compound  symmetry  theory  average volume per atom [A^3/atom]
LuNi2Tl  Fm-3m  r2SCAN  16.4
RaZrS3  Pm-3m  r2SCAN+rVV10  25.6